Q: What does r2SCAN+rVV10 give for O2 adsorbed on amorphous Si3N4 with 4.3 F and 4.3 NH per nm² (adsorbed as the whole molecule, 0.86 per square nanometre) (remark: one small patch, and a learned potential made the glass; the surface is metastable, as it has a lower form; at best metastable, as a reacted form is lower in r2SCAN+rVV10)?
A: The nearest nonbonded approach of adsorbate O to surface H is 2.39 Å and the largest change in O-O bond length on adsorption is 0.001 Å.